Computed values

compound	space group	theory	shear modulus [GPa]	Young's modulus [GPa]
CsCuO	I4<sub>1</sub>/amd, tetragonal	DFT (r2SCAN)	6	17